DFT results

Formula  Symmetry  System  Theory  Remark  Result  lab value
bixbyite In2O3  Ia-3  Cd substituting for In (site 2 of 2), 1 in 16  LDA  -  net spin magnetisation per cell 1 μB; largest local magnetic moment (spin contribution) 0.117 μB  -
Al4AsSb3  Cm  (010) surface, 4.3 Å film  HSE03  -  E_vac − E_CBM 3.63 eV  -
zirconium monogermanide  Fm3̄m, no. 225  (001) surface plane, thickness t = 21.6 Å  PET-OMat-S (machine-learned potential)  -  surface energy per unit area 0.89 J/m^2  -
C54 titanium digermanide  -  (100) surface plane, thickness t = 3.7 Å  LDA  -  WF 4.27 eV  -
TaPt₃S₂Se₆  Pm, no. 6  neutral vacancy on the Pt sublattice (next to 2 S and 4 Se), relative to the pure elements, supercell of 36 atoms  PBE+rVV10L  doubtful: it includes the strain energy of another functional's geometry  energy of formation 2.70 eV  -
Ga₃AsSb₂  Cmc2₁, no. 36  (110) surface plane, thickness t = 4.1 Å  PBEsol  -  VBM depth below vacuum 5.30 eV  -
PtTe  R3̄m, no. 166  Li incorporated on the Pt sublattice, 1 in every 14 substituted  PBE+D3(BJ)  -  electronic DOS in a window of about ±0.4 eV centered on the Fermi energy 0.489 states/eV per atom  -
Ba₂AlSb  Amm2, no. 38  neutral vacancy on the Ba sublattice (next to 4 Al, 8 Ba and 3 Sb), calculated in a cell of 32 atoms  PBEsol  doubtful: the average over energy may be far from the value at the Fermi level itself, and can even change the other way  electronic DOS in a window of about ±0.4 eV centered on the Fermi energy 0.644 states/eV per atom  -
tr3-calcium disilicide  -  Sb incorporated on the Si sublattice, 12.5% Sb doping, -1.2% biaxial strain in the (0001) plane  PBE  -  electronic DOS in a window of about ±0.4 eV centered on the Fermi energy 0.320 states/eV per atom  -
Cu₄SO  P4̄3m, no. 215  -  PBE  -  ΔEf -0.25 eV atom⁻¹  -
ordered SrZr₀.₅Ti₀.₅O₃  P4/mmm, no. 123  -  MACE-MPA-0+D3(BJ) (machine-learned potential)  -  mean atomic volume 13.3 Å³/atom  -
β-magnesium chloride  P3̄m1, no. 164  neutral interstitial Li atom, calculated in a cell of 27 atoms  PBE+D3(BJ)  -  largest host-atom relaxation distance 0.262 angstrom  -
Ta3CN2  Amm2  (010) surface, 9.2 Å film  PBEsol  -  WF 4.51 eV  -
R8 germanium  -  (112̄0) surface plane, hydrogen-terminated film, 7.5 Å thick  PET-OMAD-S (machine-learned potential)  -  surface energy γ relative to the bulk crystal and gas-phase H₂ 0.436 J/m^2  -
GaAl₂P₃  P3m1, no. 156  (112̄0) surface plane, thickness t = 7.7 Å  HSE06@PBE  -  calculated band gap 2.04 eV  -
Cu4OSe  P-43m  (110) surface, 6.6 Å film  PBEsol  -  VBM depth below vacuum 5.20 eV  -
Zn₄S₃O  P3m1, no. 156  -  MACE-MPA-0 (machine-learned potential)  -  mean atomic volume 18.2 Å³/atom  -
cubic Laves phase yttrium dialuminide  -  neutral vacancy on the Y sublattice, calculated in a cell of 24 atoms  r2SCAN  -  average nearest-neighbor outward relaxation at the defect site 0.005 angstrom; largest host-atom relaxation distance 0.223 angstrom  -
In₃Ga₄P₅As₂  Cm, no. 8  -  PET-OMat-S (machine-learned potential)  -  arithmetic mean of the Voigt and Reuss shear moduli 37.12 GPa; isotropic Young's modulus in the Voigt–Reuss–Hill (VRH) scheme 92.95 GPa; Voigt-Reuss-Hill Poisson ratio ν_VRH 0.252; calculated Vickers hardness (empirical relation) 5.606 GPa  -
GeSiO4  P2/c  (001) surface, 9.3 Å film  HSE03  -  calculated band gap 4.72 eV  -
Ag₂Cu₂Al  R3m, no. 160  -  MACE-MPA-0 (machine-learned potential)  -  incompressibility 96 GPa  -
Al6AsP2Sb3  Cm  -  PBE0@PBE  -  calculated lowest direct band-gap energy E_dir 1.759 eV  -
WMoS3Se  Pm  sheet, 2 layers  HSE06  -  calculated band gap 1.64 eV  -
ordered Ga₀.₅Al₀.₅Sb  R3m, no. 160  (112̄0) surface plane, thickness t = 8.8 Å  r2SCAN  -  VBM depth below vacuum 4.94 eV  -
Mo4Se5S3  Cm  sheet, 1 layer  r²SCAN+D3(BJ)  doubtful  E_vac − E_CBM 3.99 eV  -
L12 Ag3Au  Pm-3m  -  PBEsol  -  incompressibility 133 GPa  -
ordered Cd₀.₅Zn₀.₅Se₀.₂₅S₀.₇₅  Fmm2, no. 42  -  PET-OMat-S (machine-learned potential)  -  arithmetic mean of the Voigt and Reuss shear moduli 23.58 GPa; isotropic Young's modulus in the Voigt–Reuss–Hill (VRH) scheme 62.17 GPa; Γ-point frequency of the computational cell's topmost phonon branch 289.3 cm-1; ΔE_mix vs. P4̄m2 CdZnS₂ and P4̄m2 CdZnSe₂ 4.266 meV per atom; Voigt-Reuss-Hill Poisson ratio ν_VRH 0.318; longitudinal sound velocity vl (polycrystalline) 4.379 km s⁻¹  -
Ga₂AlAs₃  P3m1, no. 156  neutral vacancy on the Al sublattice, 24-atom supercell under +3% (0001) biaxial strain ({111} of the parent cubic lattice)  PBEsol  -  calculated occupied-unoccupied gap 0.000 eV  -
L12 Pd₃Pt  -  -  r2SCAN  -  incompressibility 209 GPa  -
NbAlMo  P3m1, no. 156  (112̄0) surface plane, thickness t = 9.0 Å  PET-MAD-S 1.6 (machine-learned potential)  -  surface energy per unit area 2.39 J/m^2  -
rutile SnO2  P42/mnm  (110) surface, 6.8 Å film  TPSS  -  VBM depth below vacuum 7.78 eV  SnO2 (P42/mnm): ionisation energy = 8.6 eV
RhPt  P4/mmm, no. 123  -  PBEsol  -  mean atomic volume 14.2 Å³/atom  -